* Ni3Zn2Ge (space group No. 164): DFT-r2SCAN electric field gradient Vzz at Zn -0.12 ×10²¹ V/m², asymmetry parameter η of the Zn EFG tensor 0.00, abs(CQ) for Zn 0.351 MHz, highest NQR transition frequency for Zn 0.105 MHz, electric field gradient Vzz at Ge 2.06 ×10²¹ V/m², asymmetry parameter η of the Ge EFG tensor 0.00
* PbGe(PO4)2 (space group C2/m): DFT-r2SCAN electric field gradient Vzz at Pb -16.8 ×10²¹ V/m², asymmetry parameter η of the Pb EFG tensor 0.21, electric field gradient Vzz at Ge -3.55 ×10²¹ V/m², asymmetry parameter η of the Ge EFG tensor 0.41, abs(CQ) for Ge 16.8 MHz, highest NQR transition frequency for Ge 2.77 MHz